DFT results

PdSiTe3 (C2/m) by r2SCAN+rVV10 and r2SCAN => strongest infrared line 301 cm-1, strongest infrared line's intensity 216 km/mol, total infrared intensity 494 km/mol, highest polar longitudinal frequency 389 cm-1
half-Heusler NbCoGe by DFT-r2SCAN => strongest infrared line 280 cm-1, strongest infrared line's intensity 2406 km/mol, total infrared intensity 2409 km/mol, highest polar longitudinal frequency 349 cm-1
MgWO₄ (magnesium wolframate) (P2/c) by DFT-r2SCAN => strongest infrared line 657 cm-1, strongest infrared line's intensity 1099 km/mol, total infrared intensity 5605 km/mol, highest polar longitudinal frequency 929 cm-1
BiInSe₂ (R3m) by r2SCAN+rVV10 and r2SCAN => strongest infrared line 77 cm-1, strongest infrared line's intensity 1328 km/mol, total infrared intensity 1947 km/mol, highest polar longitudinal frequency 165 cm-1
CaGa₂S₄ (calcium gallium sulfide) (Fddd) by DFT-r2SCAN => strongest infrared line 206 cm-1, strongest infrared line's intensity 285 km/mol, total infrared intensity 2529 km/mol, highest polar longitudinal frequency 408 cm-1
Ca₃ZnGe₅O₁₄ (P321) by DFT-r2SCAN => strongest infrared line 716 cm-1, strongest infrared line's intensity 3431 km/mol, total infrared intensity 13884 km/mol, highest polar longitudinal frequency 870 cm-1
AgAl5S8 (F-43m) by DFT-r2SCAN => strongest infrared line 361 cm-1, strongest infrared line's intensity 4339 km/mol, total infrared intensity 8341 km/mol, highest polar longitudinal frequency 482 cm-1
CsCd(NO₂)₃ (caesium cadmium nitrite) (R3) by DFT-r2SCAN => strongest infrared line 1293 cm-1, strongest infrared line's intensity 1723 km/mol, total infrared intensity 3542 km/mol, highest polar longitudinal frequency 1400 cm-1